Simulation summary

chalcopyrite magnesium germanium arsenide, (110) face by PET-MAD, on structures that it relaxed and DFT didn't (remark: on (110), with the saddle 0.79 eV below the gas) -> dissociative adsorption barrier of gas-phase H$_{2}$S (MLIP, on MLIP-relaxed structures) 0.00 eV